DFT results

Cd3ZnS2Se2 [P3m1], I substituting for Se (next to 4 Cd), 1 in 8
functional: r²SCAN
theoretical largest Eg near the Fermi energy: 1.030 eV
theoretical HOMO-LUMO gap: 0.000 eV

tetragonal Rb₂MnBr₄ [#139], S_Br center (next to 1 Mn), on 1 of 16 sublattice sites
functional: HSE06+SOC
theoretical largest Eg near the Fermi energy: 2.405 eV
theoretical HOMO-LUMO gap: 1.356 eV
net spin magnetization integrated over the cell: 0.999 μB
max. atomic spin moment ms: 4.520 μB
largest orbital moment magnitude on any atom: 0.009 μB

Mg2CdZnTe4 [Amm2], In substituting for Cd, 1 in 4
functional: TM
theoretical largest Eg near the Fermi energy: 1.347 eV
theoretical HOMO-LUMO gap: 0.000 eV

Cs2Zn3S4 [Ibam], Ga substituting for Zn (site 2 of 2), 1 in 12
functional: GW (G0W0 from r2SCAN)
theoretical largest Eg near the Fermi energy: 2.117 eV
theoretical HOMO-LUMO gap: 1.414 eV

cubic AgBC₄N₄ [#215]
functional: HSE
theoretical largest Eg near the Fermi energy: 6.118 eV
theoretical HOMO-LUMO gap: 6.118 eV

orthorhombic Fr₂CdSe₂ [#72]
functional: HSE
theoretical largest Eg near the Fermi energy: 2.408 eV
theoretical HOMO-LUMO gap: 2.408 eV

monoclinic LiBaBO₃ [#14]
functional: DD-RSH-CAM
theoretical largest Eg near the Fermi energy: 8.343 eV
theoretical HOMO-LUMO gap: 8.343 eV

Li3CuCl4 [R3m]
functional: r2SCAN+rVV10
theoretical largest Eg near the Fermi energy: 2.237 eV
theoretical HOMO-LUMO gap: 2.237 eV